Calculated properties

| Formula | Symmetry | Functional | Result |
|---|---|---|---|
| Cl8Ga2Mn3 | #12 | r2SCAN+U+rVV10 | hole effective mass at 15° from the normal to the bc plane 2.2 m_0; hole mass 15° off the c-axis 3.3 m_0; hole mass along the b-axis 3.7 m_0 |
| C22H23ClN2O3 | #1 | r2SCAN+rVV10 | effective mass of holes at 12° to the a-axis 19 m_0; effective mass of holes at an angle of 18° to [101] 50 m_0 |
| AsCeRh | #62 | DFT-r2SCAN | hole effective mass along [001] 1.2 m_0; hole mass along the b-axis 1.9 m_0; hole effective mass along [100] 14 m_0 |
| AgGa2Br8 | C2/m | r2SCAN+rVV10 | effective mass of holes at 6° to the a-axis 8.5 m_0; hole mass along the b-axis 30 m_0 |